1. CoFe2Pt3 (#10): PET-OMat-S (machine-learned potential) bulk modulus B 186 GPa